1. an O vacancy with added H near the interface of amorphous SiO2 on amorphous InGaZnO4 (model 2), 1.7 Å into the amorphous SiO2 from interface 1: HISS (remark: one site in one model; shallow levels aren't counted; the passivant doesn't stay bonded at the defect; includes a wider rearrangement of the stack; its depth differs with its charge) stable charge with the Fermi level at the VBM of amorphous InGaZnO4 3 e, stable charge with the Fermi level at the CBM of amorphous InGaZnO4 -1 e
2. O_i point defect near the interface of a-Al2O3 on a-InGaZnO4, 3.9 Å into the amorphous InGaZnO4 from interface 1, bonded to 1 Ga + 2 O at charge +2, bonded to 1 Ga + 2 In at charge -2: r2SCAN (remark: one site in one model; shallow levels aren't counted; its depth differs with its charge) stable charge with the Fermi level at the VBM of amorphous InGaZnO4 1 e, stable charge with the Fermi level at the CBM of amorphous InGaZnO4 -2 e